First-principles data

(0001)-cut slab of B4 (wurtzite, P63mc) ZnO with 7 cationic layers and vacuum on both sides, 2×2 cell, with 2 × (OH⁻ added on the positive face and H⁺ added on the negative face), doped with 1 Ga for Zn and 1 N for O per 36 Å² cell, dopants in the outermost cation layer at the polarization's negative face | r²SCAN+rVV10 (remark: this method missed its lab check) | Ga segregation energy from the middle of the slab, negative values favourable -1.267 eV per Ga